Computed values

crystal; symmetry; case; theory; remark; solution energy of Ag relative to bulk Ag and diamond [eV]
hexagonal tungsten carbide; P-6m2; substitutional Ag on the C site; RPBE on r2SCAN geometries; not checked against measurements; 9.99